{"formula": "AlTaO4", "sg": "F-43m", "case": "on the lattice of AlVO4", "xc": "r²SCAN", "calculated smallest direct gap [eV]": 5.568}
{"formula": "BiInSb2Se6", "sg": "R3m", "xc": "r2SCAN+D3(BJ)", "lowest optical phonon at the zone centre (negative if imaginary) [cm⁻¹]": 17.09}
{"formula": "Ti5Al2", "sg": "C2/m", "case": "pressure: 6 GPa", "xc": "PET-OMAD-S (machine-learned potential)", "lowest optical phonon at the zone centre (negative if imaginary) [cm⁻¹]": 171.5}
{"formula": "BaCaAs2", "sg": "P-6m2", "case": "uniaxial strain ε = +2% along [1-100]", "xc": "HSE06", "lowest optical phonon at the zone centre (negative if imaginary) [cm⁻¹]": 95.04}
{"formula": "zincblende BeS", "case": "+3% biaxial strain in (001), no Poisson relaxation", "xc": "GGA-PBEsol", "energy relative to the unstrained cell [meV/atom]": 16.01, "mean in-plane stress, positive in tension [GPa]": 6.024}
{"formula": "Ba2Zn", "sg": "C2/m", "xc": "SG4", "density of states within about 0.4 eV of the Fermi level [states/eV per atom]": 0.987}
{"formula": "Nb3C", "sg": "Cmcm", "xc": "vdW-DF2", "calculated band gap [eV]": 0.0}
{"formula": "PbLaO2F", "sg": "P2_1/m", "xc": "GGA-PBEsol", "bulk modulus [GPa]": 41}
{"formula": "TiPt2Se4Te2", "sg": "P-3m1", "case": "uniaxial strain ε = +2% along [11-20]", "xc": "r2SCAN+D3(BJ)", "remark": "without LO-TO splitting", "highest zone-center phonon frequency [cm-1]": 272}
{"formula": "CsIrTe2", "sg": "R-3m", "case": "+2.25% [0001] uniaxial strain, lateral dimensions fixed", "xc": "r2SCAN+D3(BJ)-ATM", "remark": "doubtful", "static dielectric constant": 13}
{"formula": "ScHfPtPd", "sg": "F-43m", "xc": "r²SCAN", "density of states within about 0.2 eV of the Fermi level [states/eV per atom]": 0.751, "mean Fermi velocity [10⁵ m/s]": 5.125, "Drude plasma energy (mean over directions) [eV]": 5.708, "resistivity times mean free path, ρλ (mean over directions) [10⁻¹⁶ Ω m²]": 8.527}
{"formula": "chalcopyrite AgAlSe2", "case": "+2% [001] uniaxial strain, lateral dimensions fixed", "xc": "HSE06", "remark": "without LO-TO splitting", "highest zone-center phonon frequency [cm-1]": 354}
{"formula": "SrCu2", "sg": "Fd-3m", "xc": "LDA", "formation energy [eV/atom]": 0.1}
{"formula": "AgHgInS3", "sg": "Cm", "xc": "PET-OMat-S (machine-learned potential)", "shear modulus (Hill average) [GPa]": 15.76, "Young's modulus (Hill average) [GPa]": 42.83, "Poisson's ratio (Hill average)": 0.359, "longitudinal speed of sound in a polycrystal [km/s]": 3.586, "transverse speed of sound in a polycrystal [km/s]": 1.683, "elastic Debye temperature [K]": 190.8}
{"formula": "Mg3Te2Se", "sg": "Immm", "xc": "r²SCAN", "volume [Å³/atom]": 24}
{"formula": "NbTi2Mo3", "sg": "Amm2", "xc": "PET-OMAD-S (machine-learned potential)", "remark": "without LO-TO splitting", "highest zone-center phonon frequency [cm-1]": 269}